- TaB₂ in No. 191, Siᵢ diffusion: RPBE on r2SCAN geometries (remark: not checked against measurements; a lower path may be missing) activation energy for migration within the (001) plane 3.50 eV, upper bound on the 3D migration barrier 3.65 eV, solution energy at the highest saddle point, relative to bulk Si 11.07 eV, interstitial migration energy Em along a path that never takes a substitutional site 0.42 eV